Calculations on a MoPt5(10-10) slab (space group #189) (8.3 Å thick) with PBEsol yield a work function φ of 5.42 eV.

With PBEsol, we obtain for a Ga2MgPt2Zn2(11-20) slab (space group #166) (6.5 Å thick) an E_surf of 1.17 J/m².

With r2SCAN, we obtain for a Ta4W5(101) slab (space group #139) (12.1 Å thick) an avg. NN distance rNN of 2.672 Å, a distance between the top and bottom atomic planes of the slab of 10.89 Å and a minimum interatomic distance of 2.574 Å.

Calculations on a Pb3Se3SnTe(110) slab (space group #99) (6.3 Å thick) with WC yield a calculated lowest direct band-gap energy E_dir of 0.831 eV.

Calculations on a Cr4Ru(100) slab (space group #87) (12.8 Å thick) with HSE06 yield a work function φ of 4.29 eV.

Calculations on a nanosheet of AsCo2Te2 (space group #194) (N = 3 layers) with r2SCAN+D3(BJ) yield a near-Fermi-level density of states (DOS, window half-width ≈ 0.2 eV) of 0.453 states/eV per atom.

With HSE06, we obtain for an Au3Ge2(100) slab (space group #2) (4.9 Å thick) a work function φ of 4.90 eV.

Calculations on FMnRaSb (space group #129) with HSE03 (remark: not the ground state) yield a net magnetization of 1.23 μ_B/atom.